Computed values

Q: What does harmonic transition-state theory on optB88-vdW//rev-vdW-DF2 give for decomposition of SiH3CH3* to CH3* + SiH3* on C54-structured TiSi2(111) with Si termination and a precoverage of 1.7 C6H6/nm² (surface cell area 1.82 nm²) (remark: the same calculation in rev-vdW-DF2 missed its lab check on clean surfaces' barriers)?
A: The 300 °C reverse rate constant per site at unit coverages, log10(k/s⁻¹) is 6.0 and the log10(sr) at 300 °C, with sr the reactive sticking coefficient without blocking by the layer is -7.5.

Q: What does transition-state theory with Eckart tunneling on ωB97M-V//ωB97X-D3(BJ) give for the vapor-phase ligand metathesis of HfCl4 with SiF4 giving HfCl3F and SiClF3 (remark: not checked against measurements; part of the path wasn't followed, so the barrier may be higher)?
A: The log10 of the per-collision reaction probability at 100 °C in the high-pressure limit is -13.3, the log10 of the per-collision reaction probability at 200 °C in the high-pressure limit is -11.4, the log10 of the per-collision reaction probability at 300 °C in the high-pressure limit is -10.2 and the log10 of the per-collision reaction probability at 400 °C in the high-pressure limit is -9.3.

Q: What does RPBE give for Pd2Al3 (space group #164) (D5₁₃ lattice, sheared in [0001] on (11-20) with the cell free to relax all other stresses) (remark: the same calculation in r2SCAN missed its lab check; the indices depend on the axes' setting, which may be turned 180° about c from the usual one)?
A: The ideal shear strength (first maximum of the true stress) is 7.38 GPa.

Q: What does PBEsol on HSE06 geometries give for an O vacancy (charge 0; 2.0 Å into the amorphous SiO2 from the interface; nearest its centre are Si at 1.4 Å, Si at 1.6 Å and O at 2.3 Å) in a stack of m-HfO2(001)/a-SiO2 heterostructure (remark: atoms' shifts narrowly missed their lab check; one small model of the interface)?
A: The defect-induced initial-state O 1s binding-energy shift for one atom 2.6 Å from the defect center (higher-valued of 2 site types at that distance) is 0.14 eV, the initial-state O 1s core-level shift (CLS) in binding energy due to the defect for a single atom at 2.8 Å from its centre (lower in value of 2 inequivalent sites there) is -0.20 eV, the defect-induced initial-state O 1s binding-energy shift for one atom 2.8 Å from the defect center (higher-valued of 2 site types at that distance) is -0.10 eV, the initial-state Hf 4f binding energy shift due to the defect, for a single atom 3.2 Å from the defect centre is -0.05 eV, the initial-state O 1s binding energy shift due to the defect, for a single atom 3.3 Å from the defect centre is 0.08 eV and the initial-state O 1s binding energy shift due to the defect, for a single atom 3.4 Å from the defect centre is 0.04 eV.

Q: What does optB88-vdW//rev-vdW-DF2 give for atomic N adsorbed on Ru(0001) precovered with 1.3 cod per nm² (1.59 nm² cell, cod: 1,5-cyclooctadiene) (remark: the same calculation in rev-vdW-DF2 missed its lab check on clean surfaces; the clean surface's cell may differ in width)?
A: The shift in adsorption energy vs. the clean surface (positive if weaker) is -0.08 eV.

Task: estimate the harmonic transition-state theory on RPBE//rev-vdW-DF2 result for TiF4(a) → TiF3(a) + F(a) on Ti5Si3(0001)-Si/Ti (remark: the program warned about an electronic state; the saddle has no imaginary mode on a rigid slab).
Answer: log₁₀ of the forward rate constant kf (s⁻¹) at 200 °C 12.5, log₁₀ of the forward rate constant kf (s⁻¹) at 300 °C 12.5, log₁₀ of the forward rate constant kf (s⁻¹) at 400 °C 12.4 and 300 °C reverse rate constant per site at unit coverages, log10(k/s⁻¹) 2.7

Q: What does HISS give for an O vacancy in the near-interface region of amorphous SiO2 on a single MoS2 layer (interface 1, 4.1 Å into a-SiO2, site CN = 2 (Si), εF at VBM of ML-MoS2, μ set by the O2 molecule) (remark: one site in one model; not checked against measurements)?
A: The defect formation energy in charge state +1 is 7.27 eV and the defect formation energy in charge state 0 is 5.52 eV.

Task: estimate the r2SCAN+rVV10//rev-vdW-DF2 result for Cu(hfac)(cod)* → Cu(cyclo[CCH2CH2CHCHCH2CH2CH])(hfac)* + H* on θ-CuAl2(001), Al-terminated, + 3.8 CH3/nm² (1.83 nm² cell, cod: 1,5-cyclooctadiene, hfac: hexafluoroacetylacetonate) (remark: the same calculation in rev-vdW-DF2 missed its lab check on clean surfaces' barriers; the surface itself rearranges; a bond is so stretched that an adsorbate may be little more than its pieces; an adsorbed state may be short-lived; it may split as it lands; the search may have missed a lower arrangement of the layer; the barrier may be too low, as DFT didn't follow the whole path).
Answer: Ea from the adsorbed reactant 1.31 eV

Task: estimate the HISS + one-dimensional multiphonon theory with HSE06 coupling result for Au on the Ti site in rutile TiO2 (M_tot = 0 μ_B at q = +1, M_tot = 1 μ_B at q = 0) (remark: one charge is never the lowest (negative U); depends on the cell's size; a lower state was found; from an extrapolated curve; other routes probably dominate; such values missed their lab check badly, and real capture can be far faster).
Answer: electron capture cross-section σn at 300 K via direct multiphonon emission, defect charge q = +1 before capture 4.1e-16 cm²

Task: estimate the r²SCAN result for a pair made of Hf on the La site and interstitial H in hexagonal La2O3 (space group #164) (charge 0, at a 4-fold site of O, Cs symmetry, atom: the defect's H, with 6 La and 6 O as neighbours).
Answer: largest wavenumber from the one-atom partial Hessian (rest of the lattice frozen) 1069 1/cm, Einstein-oscillator wavenumber ν̃_E for one atom vibrating along its second-stiffest axis in an otherwise rigid lattice 899 1/cm and Einstein-oscillator wavenumber ν̃_E for one atom vibrating along its axis of smallest force constant in an otherwise rigid lattice 785 1/cm

Task: estimate the PBEsol on HSE06 geometries result for Sc on the Ge site in rutile GeO2 (charge 0, spin 1/2, about Cs symmetry, nucleus: O with 2 Ge at 1.95 to 1.97 Å and 1 Sc at 2.16 Å, with the most spin).
Answer: ¹⁷O isotropic hyperfine coupling constant -13.2 MHz, ¹⁷O anisotropic HFCC A_aniso (A∥ = A_iso + 2A_aniso) -47.7 MHz, e²qQ/h for ¹⁷O -0.92 MHz and ∫(ρ↑ − ρ↓) dV over the atom's Voronoi cell 0.321 electrons

Q: What does r2SCAN+rVV10 give for an isolated W adatom on Ta(110) with 25% Mg in the top layer (remark: not checked against measurements; the search for paths was incomplete; the adatom is metastable, as it's lower once it enters or rearranges the surface; a saddle lies slightly off the traced path; the added element's arrangement is assumed)?
A: The hopping diffusion barrier E_hop along the lowest-barrier direction is 1.952 eV.

Task: estimate the r2SCAN on HSE06 geometries result for interstitial Mo in alpha-Al2O3 (space group R-3c) (charge +2, spin 1, about S6 symmetry, nucleus: Al with 6 O at 1.81 to 2.03 Å, 2.88 Å from the atom with the most spin, mean of 6 alike).
Answer: ²⁷Al nuclear quadrupole coupling constant (NQCC) -2.35 MHz and ∫(ρ↑ − ρ↓) dV over the atom's Voronoi cell 0.004 electrons

Q: What does LAK on r2SCAN geometries give for the 24 Zn atoms in amorphous indium-zinc oxide (2:1 In:Zn) (melt-quench model no. 4, without defects) (remark: such values missed their lab check; a learned potential made the glass)?
A: The all-site mean magnitude of C_Q (eQV_zz/h) for ⁶⁷Zn is 20.0 MHz, the average absolute nuclear quadrupole coupling constant (C_Q) of ⁶⁷Zn for the 16 sites with 4-fold oxygen coordination is 19.3 MHz and the average absolute nuclear quadrupole coupling constant (C_Q) of ⁶⁷Zn for the 8 sites with 5-fold oxygen coordination is 21.4 MHz.

Task: estimate the r2SCAN on r2SCAN+rVV10 geometries result for substitutional yttrium at the Hf site in the 180° polarization domain wall lying on (010) in Pca2_1 Hf0.5Zr0.5O2 (tetragonal pattern not reversed, polar layers in register, cations ordered plane by plane alternating along c, biaxially strained -1% across the polar axis, charge -1, defect at (0, 0, 0) of the non-polar parent's unit cell, 53 Å² of wall per defect) (remark: not checked against measurements; the wall slides freely from some places; the wall is held partway through a step, so it depends on the defects' spacing; uncorrected for its images' field, which can attract the wall).
Answer: binding energy of the defect to the domain wall, positive for attraction 0.175 eV

Q: What does HSE06 on r2SCAN geometries give for a Ga atom (bonded to 4 O; 2.89 Å from the defect) at an O vacancy holding one H (charge -1; as H on metal; the missing O was bonded to 2 In and 1 Ga; nearest metals In at 1.6 Å, Ga at 1.8 Å, In at 2.5 Å, Ga at 3.1 Å and Ga at 3.3 Å) in amorphous In-Ga oxide (In:Ga = 1:2) (remark: such values missed their lab check; a learned potential made the glass; metals trap two of the electrons, and in HSE06 such forms are almost never as stable as charge +1)?
A: The ⁷¹Ga C_Q is -15.8 MHz.

Q: What does HSE06 give for Au on the Mg site in MgO (space group #225) (charge +1, spin 1, about Oh symmetry, nucleus: O with 5 Mg at 2.09 to 2.14 Å and 1 Au at 2.17 Å, 2.17 Å from the atom with the most spin, mean of 6 alike)?
A: The ¹⁷O isotropic hyperfine coupling constant is -33.5 MHz, the ¹⁷O anisotropic HFCC A_aniso (A∥ = A_iso + 2A_aniso) is -15.1 MHz, the e²qQ/h for ¹⁷O is -4.95 MHz, the electric field gradient asymmetry parameter is 0.00, the ∫(ρ↑ − ρ↓) dV over the atom's Voronoi cell is 0.170 electrons and the site-projected net spin of s character (PAW sphere) is 0.009 electrons.

Task: estimate the ωB97X-D3(BJ) result for gaseous Ru(SiHCl2)Cp(CO)2.
Answer: μ_tot 4.93 D

Task: estimate the ωB97M-V/SMD//B3LYP-D4 result for the aqueous oxidation of the Si-B bond of SiH2(OH)-BH3⁻ (a cluster model of boron-doped silicon) by H2SO5 (+3 explicit H2O, [preassociated etchant] = 1 M, stepwise oxidation) (remark: this method missed its lab check; probably too high, as this functional overestimates saddles with a long O-O bond).
Answer: Gibbs energy of the fourth transition state relative to the separated reactants (B-O forms, Si-B breaks, O-O breaks and 2 H transfers, 25 °C) 62.7 kJ/mol

Q: What does DD-r2SCAN give for a pair made of N on the O site and Si on the Al site in rhombohedral perovskite LaAlO3 (ground-state structure at each charge state q) (remark: rough, as the host's stress is far from linear; the supercell may bias an open shell's anisotropy; not checked against measurements)?
A: The lowest principal value of the defect elastic dipole, q = +1, Fermi energy at the valence-band maximum (expansion positive) is -6.2 eV, the intermediate principal value of the force dipole tensor (elastic dipole, positive for dilation of the crystal) in the +1 charge state, EF at the valence band top is -2.1 eV and the maximum eigenvalue of the elastic dipole tensor Pij for q = +1 and EF = E_VBM (positive = expansive) is -0.5 eV.

Task: estimate the rev-vdW-DF2 result for the elementary step BF(ads) + H(ads) → HF(ads) + B(ads) on Ir(100).
Answer: r(B···F) of the scissile bond in the transition structure 1.67 Å, F-H bond length in the transition state (forming bond) 1.07 Å, imaginary frequency of the transition state (magnitude, rigid slab) 603 1/cm, net QTAIM charge on the adsorbate in the transition state 0.35 e and ZPE correction to Ea,fwd -0.03 eV

Task: estimate the PBEsol ΔSCF on r2SCAN+rVV10 geometries result for a C atom (in C5H16NSi, which has no bond to the surface; bonded to 3 H and N; one of 2 alike) of reacted SiMe3(NMe2) (turned into C5H16NSi (with H from the slab, with no bond to the surface)) on zinc-blende ZnS(110), with one H2S for each top Zn, a third of them split into SH and H (coverage 0.82 per nm²) (remark: not checked against measurements; the surface is metastable, as it has a lower form; other products may be lower).
Answer: C 1s BE shift referenced to C attached to 3 H and one N in TMSDMA vapor 0.43 eV

Task: estimate the r²SCAN result for a Ga atom (bonded to 4 O; 3.71 Å from the defect) at interstitial H (charge -1; as H on metal; nearest metals Ga at 1.6 Å, In at 2.3 Å, In at 2.9 Å, In at 3.5 Å and In at 3.6 Å) in amorphous indium-gallium oxide (2:1 In:Ga) (remark: such values missed their lab check; a learned potential made the glass; usually not the lowest form at this charge; includes a lasting rearrangement of the glass).
Answer: ⁷¹Ga C_Q 22.0 MHz and quadrupolar asymmetry parameter ηQ 0.10

Task: estimate the LAK on r2SCAN geometries result for an O atom (bonded to 2 Ga and 1 Zn at 1.82 to 2.03 Å) in amorphous gallium-zinc oxide (5:1 Ga:Zn) (melt-quench model no. 4, without defects) (remark: such values missed their lab check; a learned potential made the glass).
Answer: ¹⁷O C_Q 3.96 MHz

Q: What does r²SCAN give for a Zn atom (bonded to 4 O; 2.20 Å from the defect) at interstitial H (charge -1; as a hydroxyl; nearest metals Zn at 2.2 Å, Zn at 2.4 Å, Ga at 2.4 Å, Zn at 2.7 Å and Zn at 2.8 Å) in amorphous In-Ga-Zn oxide (In:Ga:Zn = 1:3:6) (remark: such values missed their lab check; a learned potential made the glass; metals trap two of the electrons, and in HSE06 such forms are almost never as stable as charge +1; includes a lasting rearrangement of the glass; the sign means little, as η is near 1)?
A: The C_Q (e²qQ/h) of ⁶⁷Zn is -17.9 MHz and the quadrupolar asymmetry parameter ηQ is 0.96.

Q: What does PBEsol on rescaled r2SCAN geometries give for cleavage along the (010) plane of IrSi (space group #62) (MnP structure, setting with c > a > b, interlayer spacing 1.63 Å at the cut, mixed Ir–Si termination on both surfaces) (remark: not checked against measurements; may be of another magnetic state)?
A: The relaxed work of separation W_sep in the 1×1 surface cell (both surfaces combined) is 4.34 J/m², the unrelaxed cleavage energy (total for both faces) is 4.84 J/m² and the critical stress σc for rigid cleavage, estimated at the r²SCAN peak-stress opening is 30.7 GPa.

Q: What does r2SCAN with HSE06 band edges give for W on Sc's site in cubic Sc2O3 (space group Ia-3) (on the 8a site with 6 O neighbours at a mean 2.12 Å, in the growth that favours it most, with chemical potentials relative to the elements of 0 eV for W and -4.76 eV for Sc) (remark: not checked against measurements)?
A: The formation energy at the VBM for charge state -2 is 12.49 eV.

Q: What does ωB97X-D3(BJ) give for the gas-phase proton-transfer reaction SiF3OCH3 + CH3OH → SiF2(OCH3)2 + HF?
A: The length of the reacting Si–F bond in the first reactant is 1.57 Å, the Mayer bond order (MBO) of the reactive Si–F bond in the first reactant is 1.19, the Hirshfeld charge of Si in the first reactant is 0.64 e, the H–O bond length (reacting bond, second reactant) is 0.96 Å and the MBO of the reacting H–O bond in reactant 2 is 0.98.

Q: What does r²SCAN give for a Ga atom (bonded to 4 O; 3.73 Å from the defect) at an O vacancy holding one H (charge +1; as H on metal; the missing O was bonded to 2 Ga and 1 Zn; nearest metals Ga at 1.8 Å, Zn at 2.1 Å, Ga at 2.7 Å, Ga at 3.6 Å and Ga at 3.6 Å) in amorphous Ga-Zn oxide (Ga:Zn = 2:1) (remark: such values missed their lab check; a learned potential made the glass)?
A: The ⁷¹Ga C_Q is 20.3 MHz and the quadrupolar asymmetry parameter ηQ is 0.12.

Q: What does r²SCAN give for heavily copper-doped ZnSe (F-43m, 1.4×10²¹ dopant atoms/cm³ on 6.25% of the zinc sites) (periodic dopants in charge state q = 0, undoped lattice parameters from r2SCAN) (remark: the same calculation in HSE06 missed its lab check)?
A: The change in m_opt with SOC relative to without SOC (undoped host, RBA, matched hole density) is 26 %.

Q: What does RPBE//r2SCAN+rVV10 give for the removal of one surface atom as GaCl3(g) on Cl adsorbed on clean In0.5Ga0.5As(110), coverage 12.3 nm⁻² (1.46 nm² surface cell) (remark: not checked against measurements; a rebuilt layer, which a real surface needn't reach; an upper bound; the alloy is an ordered stand-in)?
A: The removal energy at the easiest site found, with any ligands taken from the surface is 0.13 eV.

Q: What does r²SCAN give for HfO2 in the tetragonal P42/nmc phase with 6.25% calcium and 6.25% tungsten substitution on the cation sublattice (zero stress, one Hf28Ca2W2O64 special quasirandom structure (SQS)) (remark: the same calculation in r2SCAN+rVV10 missed its lab check; the tetragonal cell is distorted, and is tetragonal only on average; linear only in small fields; functionals disagree widely)?
A: The tr(ε^S)/3 (static, relative) is 59.2, the smallest principal value of εr^S (static) is 20.4, the intermediate principal value of the clamped static dielectric tensor is 48.9 and the greatest principal value of the static relative permittivity tensor at zero strain change is 108.3.